Simulation summary

| Compound | Space group | Method | Result |
|---|---|---|---|
| triclinic Be₃Zn₄MgTe₈ | P1, triclinic | r2SCAN | calculated band gap 2.53 eV |
| trigonal Sr₂Cs₂SbAsO₆ | P3̄, trigonal | r2SCAN | lattice thermal conductivity in its best direction at 300 K by the Boltzmann equation in r2SCAN 1.61 W/(m K) |
| trigonal MoTi₂Si₂N₆ | P3̄m1, trigonal | r2SCAN | density 4.81 g/cm³; cohesive energy 6.07 eV/atom; states at Fermi level 0.197 per eV per atom |
| monoclinic Zr₂TeO₆ | P2₁/c, monoclinic | r2SCAN+D4 | energy of formation -2.87 eV per atom |